DFT results

Formula, Space group, Method, Formation energy [eV/atom]
PtB, R-3m, r²SCAN+D4, -0.20
Mo₃ZrN₄, "Pm3̄m, cubic", DFT (r2SCAN), -0.58